Computed values

DFT-PBEsol predicts that a neutral vacancy on the germanium sublattice (VGe) (6-fold site) in ordered SnGe₁.₅Si₀.₅N₄ (space group C2/m) (28 atoms/cell) has a mean outward shift of the defect site's first shell of neighbours of 0.093 Å and a largest shift of a host atom of 0.251 Å. rVV10 gives neutral antimony on the tellurium site (SbTe) (next to 3 Ga) in Ge₂SbGaTe₅ (space group P3m1) (36 atoms/cell) a mean outward shift of the defect site's first shell of neighbours of 0.149 Å and a largest shift of a host atom of 0.396 Å. DFT-PBEsol predicts that a neutral C vacancy in Si2CO6 (space group C2) (36-atom cell) has a mean outward shift of the defect site's first shell of neighbours of 0.033 Å and a largest shift of a host atom of 0.354 Å. DFT-PBEsol predicts that a neutral vacancy on the nitrogen sublattice (VN) (next to 1 Ge and 3 Zn) in ZnGeN₂ (zinc germanium dinitride) (space group R3m) (28 atoms/cell) has a mean outward shift of the defect site's first shell of neighbours of -0.047 Å and a largest shift of a host atom of 0.202 Å. DFT-PBEsol predicts that a neutral vacancy on the tellurium sublattice (VTe) (site 3 of 3) in Zn₆S₂SeTe₃ (space group P3m1) (36 atoms/cell) has a mean outward shift of the defect site's first shell of neighbours of -0.407 Å and a largest shift of a host atom of 0.694 Å. DFT-PBEsol gives a neutral vacancy on the oxygen sublattice (VO) (next to 4 Mg and 2 Zn) in ordered Mg₀.₇₅Zn₀.₂₅O (space group Pm3̄m) (32 atoms/cell) a mean outward shift of the defect site's first shell of neighbours of -0.034 Å and a largest shift of a host atom of 0.233 Å. DFT-PBE gives a neutral vacancy on the arsenic sublattice (VAs) (next to 1 Al and 3 In) in AlIn₂PAs₂ (space group P3m1) (24 atoms/cell) a mean outward shift of the defect site's first shell of neighbours of -0.192 Å and a largest shift of a host atom of 0.348 Å. DFT-PBEsol gives a neutral vacancy on the oxygen sublattice (VO) in pyrolusite (manganese(IV) oxide) (24 atoms/cell) a mean outward shift of the defect site's first shell of neighbours of 0.082 Å and a largest shift of a host atom of 0.148 Å. DFT (r2SCAN) gives neutral molybdenum on the vanadium site (Mo_V) in MoVN₂ (space group P3̄m1) (36 atoms/cell) a mean outward shift of the defect site's first shell of neighbours of 0.054 Å and a largest shift of a host atom of 0.055 Å. DFT-PBE predicts that a neutral Mg-on-Cd antisite (site 3 of 4) in MgCd4Se5 (space group Cm) (30-atom cell) has a mean outward shift of the defect site's first shell of neighbours of -0.073 Å and a largest shift of a host atom of 0.080 Å. DFT-PBE gives a neutral vacancy on the iron sublattice (VFe) in CoFeSi₄ (space group R3̄m) (24 atoms/cell) a mean outward shift of the defect site's first shell of neighbours of 0.017 Å and a largest shift of a host atom of 0.033 Å. DFT-PBEsol predicts that a neutral vacancy on the germanium sublattice (VGe) in ordered Ge₀.₅Si₀.₅O₂ (space group Cmmm) (biaxially strained by +2% in the (001) plane (tetragonal {001}), cell of 24 atoms) has a mean outward shift of the defect site's first shell of neighbours of 0.085 Å and a largest shift of a host atom of 0.146 Å. DFT (r2SCAN) predicts that a neutral vacancy on the thorium sublattice (VTh) in Ru₃ThB₂ (space group P6/mmm) (36 atoms/cell) has a mean outward shift of the defect site's first shell of neighbours of -0.042 Å and a largest shift of a host atom of 0.561 Å. DFT-PBE predicts that a neutral O vacancy in delafossite AgInO2 (space group R-3m) (28-atom cell) has a mean outward shift of the defect site's first shell of neighbours of -0.143 Å and a largest shift of a host atom of 0.483 Å. DFT-PBEsol gives a neutral vacancy on the zinc sublattice (VZn) (site 1 of 2) in ordered Mg₀.₅Zn₀.₅O (space group P3m1) (32 atoms/cell) a mean outward shift of the defect site's first shell of neighbours of 0.201 Å and a largest shift of a host atom of 0.375 Å. DFT-PBE predicts that a neutral vacancy on the tin sublattice (VSn) in ordered Sn₀.₂Si₀.₈C (space group R3m) (40 atoms/cell) has a mean outward shift of the defect site's first shell of neighbours of -0.017 Å and a largest shift of a host atom of 0.175 Å. DFT-PBE gives a neutral vacancy on the selenium sublattice (VSe) in MnSe (manganese monoselenide) (space group R3̄m) (28 atoms/cell) a mean outward shift of the defect site's first shell of neighbours of -0.316 Å and a largest shift of a host atom of 0.822 Å. DFT-PBEsol gives a neutral N vacancy (site 2 of 2) in Zr4CN3 (space group P4/mmm) (under +2.4% of biaxial strain in the (001) plane, 32-atom cell) a mean outward shift of the defect site's first shell of neighbours of 0.101 Å and a largest shift of a host atom of 0.113 Å. DFT-PBE gives a neutral vacancy on the zinc sublattice (VZn) (next to 2 S and 2 Te) in ordered ZnS₀.₂₅Se₀.₂₅Te₀.₅ (space group Amm2) (32 atoms/cell) a mean outward shift of the defect site's first shell of neighbours of -0.040 Å and a largest shift of a host atom of 0.211 Å. DFT-PBE gives neutral titanium on the hafnium site (TiHf) in ordered Ti₀.₅Hf₀.₅O₂ (space group Pmma) (24 atoms/cell) a mean outward shift of the defect site's first shell of neighbours of -0.108 Å and a largest shift of a host atom of 0.110 Å. DFT-PBEsol predicts that a neutral vacancy on the tungsten sublattice (VW) (site 1 of 2) in WSiC₂ (space group P3m1) (biaxial ε_∥ = -0.5%, (0001) plane in the ordered lattice's basis, cell size 32 atoms) has a mean outward shift of the defect site's first shell of neighbours of -0.018 Å and a largest shift of a host atom of 0.099 Å. DFT (LDA) predicts that neutral indium on the gallium site (InGa) (site 1 of 2) in ordered Al₀.₅In₀.₅GaS₃ (space group R3) (30 atoms/cell) has a mean outward shift of the defect site's first shell of neighbours of 0.107 Å and a largest shift of a host atom of 0.138 Å. PBE+D3(BJ) predicts that a neutral vacancy on the gallium sublattice (VGa) (site 6 of 6) in Ga₃Se₂S (space group Cm) (36 atoms/cell) has a mean outward shift of the defect site's first shell of neighbours of -0.303 Å and a largest shift of a host atom of 1.195 Å. DFT-PBEsol gives a neutral vacancy on the calcium sublattice (VCa) in infinite-layer CuCaO₂ (32 atoms/cell) a mean outward shift of the defect site's first shell of neighbours of 0.137 Å and a largest shift of a host atom of 0.139 Å.